Calculated properties

| crystal | case | functional | remark | stable charge across the gap of Si0.5Ge0.5 [e] |
|---|---|---|---|---|
| vacant O site near the interface between SiO2 and relaxed Si0.5Ge0.5(001) | 0.0 Å into the amorphous SiO2 from interface 1 | HISS | one site in one model; shallow levels aren't counted | 0.00 |